Calculated properties

[HSE06] Si₆Ge₅Sn (P-4m2), neutral Sn-on-Ge antisite defect (site 1 of 3), 24-atom cell: calculated widest gap near the Fermi level = 0.690 eV, calculated gap between filled and empty levels = 0.690 eV
[r²SCAN] ScGeO, (100) film, about 7 Å thick (on the ordered crystal's own axes), with Bi for the outermost Sc (remark: doubtful): work function = 4.23 eV
[vdW-DF2] GaSeS (P1), neutral Se vacancy (2-fold site), 36-atom cell, from the pure elements (remark: doubtful: it includes the strain energy of another functional's geometry): formation energy = 0.16 eV
[r2SCAN+rVV10] zirconium(IV) molybdate (ZrMo₂O₈) (C2/m), Ta dopant on a Zr site, 1 in 4: lattice constant a = 9.581 Å, lattice constant b = 6.009 Å, lattice constant c = 5.451 Å, mean distance from the doped site to its 6 nearest neighbours = 1.976 Å, change in volume per atom = -0.444 %